crystal	space group	theory	rigidity modulus [GPa]	Young's modulus E [GPa]
MoTa3Bi12O28	P1	r²SCAN	53	134